Simulation summary

formula & space group & case & functional & remark & result \\
\hline
FeIF$_3$ & P2$_1$/c & - & r2SCAN+SOC & - & orbital moments (spins along [−0.43 0 1], Fe) 0.036 μB; orbital moments (spins along [−0.43 0 1], I) 0.012 μB; orbital moments (spins along b, Fe) 0.018 μB \\
AlNiS$_2$ & I2$_1$2$_1$2$_1$ & - & r2SCAN shifted to the HSE06 gap & - & direct absorption at 589 nm 5.3 per μm \\
Rb$_3$B$_{12}$H$_{12}$Cl & R$\bar{3}$m & mobile holes (h⁺) & HSE06+SOC & The holes are so heavy that they may hop rather than move in bands, which the calculation assumes & Seebeck coefficient at 900 K (doping 1e+18 per cm³) 838 μV/K; Seebeck coefficient at 900 K (doping 1e+19 per cm³) 639 μV/K; Seebeck coefficient at 900 K (doping 1e+20 per cm³) 441 μV/K; Seebeck coefficient at 900 K (doping 1e+21 per cm³) 242 μV/K \\
Ge$_2$Sb$_2$Se$_5$ & P$\bar{3}$m1 & mobile holes (h⁺) & r2SCAN+SOC & The undoped crystal's own electrons and holes change the coefficient by 10 μV/K or more up to 10²⁰ per cm³ at 300 K, up to 10²⁰ at 600 K and up to 10²⁰ at 900 K, and the second set's often at heavier doping and lower temperature too. Those values, of which some even have their sign reversed, hang on the overlap, and on giving electrons and holes the same relaxation time. r2SCAN can close a real gap. HSE06 gives these bands no gap & Seebeck coefficient at 900 K (doping 1e+20 per cm³) -7 μV/K \\
Mn$_4$CuO$_8$ & C2/m & - & r2SCAN & - & Curie Weiss temperature 25 K \\
PdN$_2$O$_6$ & P2$_1$/c & at 300 kelvin & r2SCAN+rVV10 & - & lattice thermal conductivity within one 100 nm grain (a) 1.4 W/(m K); lattice thermal conductivity within one 100 nm grain (b) 2.8 W/(m K); lattice thermal conductivity within one 100 nm grain (c) 3.9 W/(m K) \\
AlCoLa$_2$O$_6$ & R$\bar{3}$ & mobile holes (h⁺) & HSE06+SOC & - & highest power factor over relaxation time (300 K) 27 ×10¹⁰ W/(m K² s); highest power factor over relaxation time (600 K) 36 ×10¹⁰ W/(m K² s); highest power factor over relaxation time (900 K) 36 ×10¹⁰ W/(m K² s) \\
TaMnFe & Imma & - & r2SCAN+SOC & - & orbital moments (spins along b, Ta) -0.018 μB; orbital moments (spins along b, Mn) -0.004 μB; orbital moments (spins along c, Ta) -0.016 μB; orbital moments (spins along c, Mn) -0.004 μB \\
Al$_3$BN$_4$ & Cm & - & r2SCAN & - & largest electrons' part of the Pockels coefficient 0.48 pm/V \\
Na2SrP4O12 & P4/nbm & at 300 K & r2SCAN & - & lattice thermal conductivity (c) 2.0 W/(m K) \\
PuAuKSe$_3$ & Cmcm & - & r2SCAN+rVV10 shifted to the HSE06 gap & - & direct absorption at 589 nm 14 per μm \\
CuY$_3$O$_6$ & P$\bar{1}$ & yttrium antisite on the copper site (Y$_{Cu}$), reservoirs: phases into which the host would decompose & r2SCAN with HSE06 band edges & - & formation energy with Fermi level at valence band top (charge 0) 1.09 eV \\
LaCaC & C2/m & - & r2SCAN & - & resistivity times mean free path along worst axis 84.8 ×10⁻¹⁶ Ω m² \\
PdAuO2 & C2/m & - & r2SCAN & - & field gradient Vzz (Au) -23.7 ×10²¹ V/m²; field gradient's asymmetry (Au) 0.03; quadrupole coupling size (Au) 313 MHz; highest NQR line (Au) 157 MHz \\
Co3TeO8 & C2/m & - & r2SCAN+U+rVV10 & - & formation energy -1.00 eV per atom \\
CoFr$_2$Cl$_5$ & I4mm & - & r2SCAN+U+rVV10 & - & hole mass (in the ab plane) 3.0 m_e; hole mass (along c) 1.6 m_e \\
PtK$_2$Te$_2$ & Immm & - & HSE06+SOC & - & undoped conductivity over relaxation time (600 K) 2.4e-05 ×10¹⁸ per Ω m s; undoped conductivity over relaxation time (900 K) 0.0037 ×10¹⁸ per Ω m s \\
C$_{14}$H$_{14}$MnN$_{10}$ & P$\bar{1}$ & - & r2SCAN & - & mean field temperature 171 K; Curie Weiss temperature -123 K; magnon bandwidth 14 meV; fastest magnon speed 7.5 km/s; slowest magnon speed 0.03 km/s \\
AuCsSe$_2$ & Cmcm & Au-197 Moessbauer spectrometry & r2SCAN+rVV10 & - & quadrupole splitting (Au) 2.34 mm/s; field gradient Vzz (Au) 21.3 ×10²¹ V/m²; field gradient's asymmetry (Au) 0.46 \\
IrV$_3$N & Cmcm & - & r2SCAN & - & field gradient Vzz (Ir) 9.85 ×10²¹ V/m²; field gradient's asymmetry (Ir) 0.50; quadrupole coupling size (Ir) 194 MHz; highest NQR line (Ir) 101 MHz \\
SnCdAg$_2$Se$_3$S & Cm & selenium vacancy (V$_{Se}$), Wyckoff position 2a (0.63, 0, 0.23) & DD-RSH-CAM & further charges may be stable & transition level above valence band (+2/0) 0.33 eV; transition level below conduction band (+2/0) 0.78 eV \\
IrCa$_3$NaO$_6$ & R$\bar{3}$c & Ir-193 Moessbauer spectrometry & r2SCAN & - & quadrupole splitting (Ir) 3.84 mm/s; field gradient Vzz (Ir) 24.6 ×10²¹ V/m²; field gradient's asymmetry (Ir) 0.24 \\
MnCo$_2$O$_6$ & C2/m & - & r2SCAN+U+rVV10 & - & hole mass within layers 2.5 m_e; hole density of states mass 4.1 m_e; effective density of valence states at 300 K 2e+20 per cm³; distance to the next valence band of its spin 0.04 eV; distance to the valence top of the other spin 0.09 eV \\
C$_{23}$H$_{28}$NO$_3$P & P1 & - & r2SCAN+rVV10 & - & mean Bader charge (C) 0.07 e; mean Bader charge (H) 0.02 e \\
monolayer Bi$_2$Te$_2$Se stacked on monolayer In2Se3-tet & - & - & r2SCAN+rVV10 with HSE06 band edges & this method failed a lab check: barrier for holes & hole barrier from the lower sheet into the upper 0.112 eV \\
ordered Sr$_{0.5}$Ca$_{1.5}$Ge & Pmc2$_1$ & germanium vacancy (V$_{Ge}$), Wyckoff position 2a (0, 0.36, 0.76) & HSE06 & further charges may be stable & transition level above valence band (+2/+1) 0.61 eV; transition level below conduction band (+2/+1) 0.21 eV \\
AlGaAs$_2$(110)/Ta interface & - & - & r2SCAN & - & interface energy 0.61 J/m² \\
AuP$_2$ & Cmmm & - & r2SCAN & - & field gradient Vzz (Au) 37.2 ×10²¹ V/m²; field gradient's asymmetry (Au) 0.18; quadrupole coupling size (Au) 492 MHz; highest NQR line (Au) 247 MHz \\
Sn$_8$Ba$_3$Li$_4$ & C2/m & negative charge carriers (e⁻) & HSE06+SOC & - & Seebeck coefficient at 300 K (doping 1e+19 per cm³) -37 μV/K; Seebeck coefficient at 300 K (doping 1e+21 per cm³) -8 μV/K \\
ordered Ga$_{0.25}$Al$_{0.75}$P & P$\bar{4}$3m & aluminum self-interstitial (Al$_{i}$), at the allowed chemical potentials that minimize its formation energy & r2SCAN with HSE06 band edges & further charges may be stable & formation energy with Fermi level at valence band top (charge +1) 1.63 eV \\
AlAu$_4$Ag$_2$Ba$_2$ & I4/mmm & - & r2SCAN & - & field gradient Vzz (Au) -24.9 ×10²¹ V/m²; field gradient's asymmetry (Au) 0.21; quadrupole coupling size (Au) 329 MHz; highest NQR line (Au) 166 MHz \\
stillwellite-type BaBPO$_5$ & - & germanium at the boron position (Ge$_{B}$), at the allowed chemical potentials that minimize its formation energy & r2SCAN with HSE06 band edges & further charges may be stable & formation energy with Fermi level at valence band top (charge +1) -1.80 eV \\